DFT results

fluorite neptunium(IV) oxide(1 1 0), 3.8 Å thick
functional: r²SCAN
electron affinity χ: 3.42 eV

In3Al2N2P3 (Imm2), (010) surface, 7.7 Å film
functional: HSE06
electron affinity χ: 4.08 eV

trirutile zinc tantalate(0 0 1), 4.6 Å thick
functional: PBEsol
electron affinity χ: 7.51 eV

ordered Ge0.5Si0.5O2(0 0 1) (P21/c), 7.0 Å thick
functional: HSE06@PBE
electron affinity χ: 3.56 eV

Cs2TeCl4Br2(1 0 0) (I4/mmm), 7.5 Å thick
functional: r2SCAN+D4
electron affinity χ: 3.73 eV

Mg3S2Se(0 1 0) (Immm), 7.9 Å thick
functional: PBEsol
electron affinity χ: 3.08 eV

ordered Zr0.75Ti0.25S2 (R-3m), two-dimensional (2D) nanosheet, 3 ML
functional: LDA
electron affinity χ: 5.97 eV

vacancy-ordered double perovskite cesium hexachlorotellurate(1 1 1), 12.0 Å thick
functional: r²SCAN
electron affinity χ: 3.22 eV